(112)-oriented MnFeAl2 surface (space group I4/mmm, #139), MnFeAl2 termination above MnFeAl2 | r2SCAN meta-GGA | tensile surface stress averaged over directions: 1.3 N/m
Hf2In (space group I4/mmm), (101) surface, ending in Hf over In | r2SCAN meta-GGA | tensile surface stress averaged over directions: 1.6 N/m
(10-11)-oriented Chevrel-phase Mo3Se4 surface, Se termination above Se and Mo | r2SCAN meta-GGA | tensile surface stress averaged over directions: 0.1 N/m
(100)-oriented c-BP surface, a half-occupied layer of P termination above B | r2SCAN meta-GGA | tensile surface stress averaged over directions: 1.1 N/m
BeB12C2 (space group R-3m), (0001) surface, ending in 3 B over C | r2SCAN meta-GGA | tensile surface stress averaged over directions: 2.6 N/m
(10-10)-oriented YHg2 surface (space group P6/mmm, #191), Hg termination above Y | r2SCAN meta-GGA | tensile surface stress averaged over directions: 0.7 N/m
(210)-oriented BaIn2As2 surface (space group P2/m, #10), In termination above 2 In | r2SCAN+rVV10 | tensile surface stress averaged over directions: 0.1 N/m
(10-17)-oriented SbSiSe3 surface (space group R-3, #148), Se termination above Se (out of SiSe), Si (out of SiSe), SbSe and Se | r2SCAN+rVV10 | tensile surface stress averaged over directions: 0.3 N/m
Li2SnF6 (space group P42/mnm), (001) surface, ending in LiF2 over SnF2 | r2SCAN meta-GGA | tensile surface stress averaged over directions: 0.0 N/m
LaIr3Si7 (space group R-3c), (0001) surface, ending in half a plane of La over 3 Si | r2SCAN meta-GGA | tensile surface stress averaged over directions: 2.2 N/m
(110)-oriented full-Heusler Ni2NbSn surface, Ni2NbSn termination above Ni2NbSn | r2SCAN meta-GGA | tensile surface stress averaged over directions: 3.6 N/m
Ba3SnP3 (space group P21/c), (100) surface, ending in Ba over SnP | r2SCAN+rVV10 | tensile surface stress averaged over directions: 0.3 N/m